Calculated properties

[r2SCAN] Ba3HfO9Rh2 in P-3m1, at 300 K: 50% thermal conductivity accumulation frequency = 59 cm-1, 90% thermal conductivity accumulation frequency = 190 cm-1
[r2SCAN+U] MnSc2SnO6 in R3, at 300 K: 50% thermal conductivity accumulation frequency = 67 cm-1, 90% thermal conductivity accumulation frequency = 157 cm-1